Calculated properties

With r2SCAN+rVV10, we obtain for Sc2AlN [P63/mmc] a formation energy of -1.28 eV/atom.